Formula	Symmetry	expt.	Functional	Result
MnCrF5	C2/c	MnCrF5 (orthorhombic): density 3.72 g/cm³	r²SCAN+U	density 3.75 g/cm^3; energy above the convex hull of competing phases 23 meV atom⁻¹
Cu3(SeO3)2F2	C2/m, monoclinic	-	r²SCAN+U+rVV10	density 4.72 g/cm^3; energy above the convex hull of competing phases 68 meV atom⁻¹
MnCr2S4	C2/m, monoclinic	-	r²SCAN	density 3.91 g/cm^3; energy above the convex hull of competing phases 32 meV atom⁻¹; cohesive energy per atom 4.22 eV atom⁻¹
Ag3AsSe4	Pmn2_1, orthorhombic	-	r²SCAN	density 5.86 g/cm^3; energy above the convex hull of competing phases 25 meV atom⁻¹; cohesive energy per atom 2.81 eV atom⁻¹
Cs3Bi7Se12	Cm, monoclinic	-	r²SCAN	density 6.26 g/cm^3; energy above the convex hull of competing phases 2 meV atom⁻¹; cohesive energy per atom 2.92 eV atom⁻¹
Pr2W2C3	C2/m, monoclinic	-	r²SCAN	density 10.05 g/cm^3; energy above the convex hull of competing phases -9 meV atom⁻¹; density of states at the Fermi level 0.28 per eV per atom
alpha-Bi2Se3	-	density 7.5 g/cm³ (hexagonal, 298 K)	optB86b-vdW	density 7.50 g/cm^3; energy above the convex hull of competing phases -69 meV atom⁻¹
Y2SbSe	R-3m, rhombohedral	-	r²SCAN	density 5.85 g/cm^3; energy above the convex hull of competing phases 7 meV atom⁻¹; cohesive energy per atom 5.04 eV atom⁻¹; density of states at the Fermi level 0.37 per eV per atom
CaNb2O6	Pbcn, orthorhombic	density 4.76 g/cm³ (from XRD lattice parameters)	PBEsol	density 4.78 g/cm^3; energy above the convex hull of competing phases -20 meV atom⁻¹
B2 TiRu	-	-	r²SCAN	density 8.58 g/cm^3; energy above the convex hull of competing phases -266 meV atom⁻¹; cohesive energy per atom 6.33 eV atom⁻¹; density of states at the Fermi level 0.23 per eV per atom
Al2TiO5	Pnma, orthorhombic	Al2TiO5 (Cmcm): density 3.702 g/cm³	r²SCAN	density 3.90 g/cm^3; energy above the convex hull of competing phases 298 meV atom⁻¹; cohesive energy per atom 6.28 eV atom⁻¹
GeSe2	P-3m1, trigonal	GeSe2 (orthorhombic): density 4.345 g/cm³	optB88-vdW	density 5.43 g/cm^3; energy above the convex hull of competing phases 107 meV atom⁻¹; density of states at the Fermi level 0.35 per eV per atom